| Formula | Symmetry | Case | Functional | Remark | Isotropic hyperfine parameter a(⁶⁹Ga) [MHz] | Axial hyperfine coupling constant b of ⁶⁹Ga (with A∥ = a + 2b) [MHz] |
|---|---|---|---|---|---|---|
| wurtzite gallium nitride | - | Ca_{Ga}–Cd_{Ga}, charge +1, spin 3/2, about C1 symmetry, nucleus: Ga with 4 N at 1.91 to 1.95 Å, 4.09 Å from the atom with the most spin | r²SCAN on HSE06 geometries | a state with opposed spins is lower; the ground state is unsure; the isotropic part lacks core polarization; in a test radical the isotropic part was over 25% off the all-electron value | -34.1 | 0.55 |
| beta-gallium oxide | C2/m, no. 12 | Al_{Ga}–Li_{Ga}, charge -1, spin 1/2, on the Ga site with 4 O at a mean 1.84 Å and the Ga site with 6 O at a mean 2.00 Å, about C1 symmetry, nucleus: Ga with 4 O at 1.83 to 1.86 Å, 4.27 Å from the atom with the most spin | DD-PBE0 on HSE06 geometries | the isotropic part lacks core polarization | -3.51 | 0.23 |